Formula; Case; Method; Remark; Result
BHOC(CF₃)(CHC(CF₃)(O)) on Ir(211); -; rev-vdW-DF2; this method missed its lab check; ΔEf (references: BH₃(g), H₂O(g), CH₄(g), HF(g), H₂(g)) 5.47 eV
clean W(110); "reaction MoCl5 → MoCl4* + Cl* at a full inhibitor layer of butylamine (bound by BuNH2 → C4H10N* + ½ H2; 6.1 per nm²), less one molecule per cell,, at a gas pressure of 10 Pa, in a 1.48 nm² simulation cell"; transition-state theory on r2SCAN+rVV10; "not checked against measurements; from a constrained structure, not a true saddle; other bonds change too; the adsorbed precursor is ionized, so this holds only at about one per cell; the inhibitors move aside, over an unknown barrier; the top may be a constrained point on the way into the layer; with estimated vibrations"; "log10 of the forward prefactor in s⁻¹ at 400 °C, with the adsorbed state as the initial state 12.2; log10(k/s⁻¹) from the adsorbed state at 400 °C 4.9"
bare Ru(0001); "reaction Ru(EtCp)(dmpd) → C14H19Ru* + H* (by C-H scission; Ru(EtCp)(dmpd) = (2,4-dimethylpentadienyl)(ethylcyclopentadienyl)ruthenium) at a full inhibitor layer of acetic acid (bound by AcOH → C2H3O2* + ½ H2; 7.6 per nm²), 1.57 nm² cell"; rev-vdW-DF2//r2SCAN+rVV10; "not checked against measurements; from a constrained structure, not a true saddle; the inhibitors move aside, over an unknown barrier"; "transition-state energy relative to the separated reactants 3.52 eV; activation barrier from the adsorbed state 3.93 eV; ΔETS, inhibited minus uninhibited surface, each at its best site 4.69 eV"
hydrogenated a-SiC containing 42 atom % H (Si₄₀C₄₄H₆₀ supercell); one H2O molecule, TS at the bottleneck of a single cell, center 1.59 Å from the nearest atom of the guest-free glass, closest contact d(H···H) = 1.77 Å; r2SCAN+rVV10; "the glass is a bond-switching model; what the saddle joins is unconfirmed; the barrier is only a lower bound for its path; a lower path may be missing"; "Bader charge q_mol of the molecule -0.03 e; greatest distance between bonded atoms of the molecule 0.970 Å; largest shift in position of a host atom 0.71 Å; ΔE_strain of the amorphous host 0.36 eV"
amorphous InGaZnO₄ with 6.9×10¹⁴ OH/cm²; butanethiol adsorbed, supercell area of 1.16 nm²; HSE06-D3(BJ)//r2SCAN+rVV10; "not checked against measurements; one patch of a glass that a learned potential made; the slab has a lower form"; adsorption energy of the intact molecule, negative when bound -0.98 eV
amorphous HfO2 with 6.7 OH per nm²; "reaction [C2H3O2]* + Hf(MeCp)2Me2 → Me* + [C2H3O2]Hf(MeCp)2Me* (Hf(MeCp)2Me2 = dimethylbis(methylcyclopentadienyl)hafnium) at a full inhibitor layer of acetic acid (bound by AcOH + OH* → C2H3O2* + H2O; 6.7 per nm²), 1.19 nm² cell, gas at 10 Pa"; transition-state theory on r2SCAN+rVV10; "not checked against measurements; from a constrained structure, not a true saddle; one patch of a glass that a learned potential made; other bonds change too; with estimated vibrations"; log10 kr (reverse reaction, kr in s⁻¹) at 250 °C 9.6
Si(110), with one H on each top Si atom; etch step (*Si)(*SiH)2SiH + HBr(g) → (*SiH)2SiHBr + *SiH (HBr breaking the Si-Si back bond), 1.25 nm² cell; HSE06-D3(BJ)//r2SCAN+rVV10; r2SCAN+rVV10 missed its lab check on barriers; "activation energy from the adsorbed state 2.14 eV; transition-state energy relative to the separated reactants 1.94 eV; reverse activation energy 2.37 eV; largest energy rise from any state to a later one on the reaction profile (overall barrier) 2.14 eV"
ZrO₂:La,Ta (12.5 and 12.5 cat%, respectively) in the monoclinic P21/c phase; cell and ions relaxed to zero stress, single Zr₂₄La₄Ta₄O₆₄ SQS cell; r2SCAN+rVV10; not checked against measurements; average high-frequency dielectric constant ε∞ 4.98
single fluorine solute atom on a substitutional site 4.7 Å below the (111) surface of aluminum; relaxed F position: off-site; r2SCAN+rVV10 on rescaled rev-vdW-DF2 geometries; the same calculation in rev-vdW-DF2 missed its lab check on pure metals; incorporation energy of F in place of Al (F supplied by gaseous HF minus ½ H₂, displaced atom going to crystalline Al) 0.27 eV
amorphous organosilicate dielectric (SiCOH) with a CH₂ bridge fraction of 0.25 (model composition Si₃₂C₁₆O₄₈H₃₂); one HCl molecule; r2SCAN+rVV10; "not checked against measurements; the glass is a bond-switching model"; "solution energy E_sol at the lowest-energy site (gas-phase reference, negative = bound, median over 5 simulation cells) -0.50 eV; dissolution energy at the most favorable site including zero-point energy (referenced to the free gas, negative for binding, median across 5 cells) -0.45 eV"
gaseous zirconium tetraiodide (ZrI4); Zr atom (bonded to 4 I), single molecule in vacuum; HSE06 ΔSCF on r2SCAN+rVV10 geometries; "its lab check passed, but lacked some of these elements; its calibration, in a metal, may not carry over; less sure for a transition metal in a compound"; Zr 3d5/2 core-electron binding energy (CEBE) relative to vacuum after calibration to a single measured line 188.08 eV
Hf-doped InGaZnO₄ (R3m, 25% of Zn sites substituted, 3.1×10²¹ cm⁻³); crystal with separate Ga and Zn layers, periodically repeated neutral dopants, lattice parameters fixed at the undoped r2SCAN values; DFT-r2SCAN; not checked against measurements; "mean stress-free linear lattice strain 1.563 %; c-axis lattice strain upon cell relaxation 2.120 %; linear strain transverse to c on releasing the cell constraint 1.284 %; Δa/a per unit doping concentration 5.10 Å^3; calculated bandgap shift caused solely by the dopants' lattice strain -0.195 eV"
wurtzite beryllium oxide; H interstitial (Hᵢ), defect charge -1, concentration 1e20 cm⁻³, carrier-phonon scattering not included; PBEsol (partly with r2SCAN force constants) + T-matrix and Boltzmann transport; "the same calculation in r2SCAN missed its lab check on dopants that give free carriers; the defect's scattering is probably a little low"; "⟨τph-def⁻¹⟩ at 3 THz (IFC perturbation only) 0.63 ns⁻¹; ⟨τph-def⁻¹⟩ at 4 THz (IFC perturbation only) 1.9 ns⁻¹; ⟨τph-def⁻¹⟩ at 6 THz (IFC perturbation only) 9.3 ns⁻¹; ⟨τph-def⁻¹⟩ at 8 THz (IFC perturbation only) 36 ns⁻¹; ⟨τph-def⁻¹⟩ at 12 THz (IFC perturbation only) 120 ns⁻¹; ⟨τph-def⁻¹⟩ at 16 THz (IFC perturbation only) 110 ns⁻¹"
(001)-oriented anatase TiO₂ after surface hydroxylation (4.7 × 10¹⁴ terminal OH groups/cm²); "C atom (in C9H21O6Ti; bonded to H, O and 2 C; one of 2 alike) of the adsorbed product of the step O-Ti(OiPr)3* + O3 → O-Ti(OiPr)2(OCMe2-OOOH)* (earlier: Ti(OiPr)4 binds at O-H and loses OiPr as iPrOH), surface coverage 0.78 nm⁻²"; HSE06 ΔSCF on r2SCAN+rVV10 geometries; "not checked against measurements; the real surface's full reconstruction is left out; the product may have lower forms"; core-level C 1s binding-energy shift (relative to C bonded to H, O and 2 C in gaseous Ti(OiPr)4) -0.63 eV
polar orthorhombic (Pca21) HfO2 with Ce on 12.5% of the cation sites, with the dopants filling adjacent cation planes in turn, normal to the polar phase's a axis; stress-free, Hf28Ce4O64 cell; r2SCAN+rVV10; -; "average AIM (Bader) charge of Ce 2.41 e; average AIM (Bader) charge of Hf 2.73 e; average AIM (Bader) charge of O -1.35 e"
m-phase HfO₂ (P21/c) with a tin content of 6.25% of all cations; on a (001) polar-phase template at -2% epitaxial strain, in its own energetically favored orientation, one Hf₃₀Sn₂O₆₄ quasirandom configuration; r2SCAN+rVV10; not checked against measurements; "orientationally averaged static dielectric constant, clamped cell 16.5; strain-clamped static relative permittivity normal to the film, longest cell axis out of plane and unique twofold axis in plane 14.4; average high-frequency dielectric constant ε∞ 4.60; smallest principal value of εr^S (static) 13.9; second-largest principal static permittivity at constant strain 17.3; highest principal component of the static clamped-strain permittivity 18.3"